Simulation summary

We ran PET-OMat-S (machine-learned potential) on Na<sub>2</sub>LiSbS<sub>4</sub> (P-42m, no. 111) and found that its elastic constant C44 is 2.15 GPa, its Poisson's ratio (Hill average) is 0.293, its longitudinal speed of sound in a polycrystal is 2.795 km/s, its transverse speed of sound in a polycrystal is 1.511 km/s and its elastic Debye temperature is 150.1 K.